Simulation summary

Q: What does r2SCAN+rVV10 give for Na4Ag2FeCl8 (I4/mmm)?
A: The net magnetization is 0.00 μ_B/atom.